Computed values

At the GGA-PBEsol level, HfO2:Zr (3.25 nm, uncomplexed Zr) on SiO2 (1.4 nm) with dipole = +0.4 V shows an equivalent SiO₂ thickness of 2.13 nm. At the GGA-PBE level, CsCo2P2 (I4/mmm) (no spin) shows a computed band gap of 0.00 eV.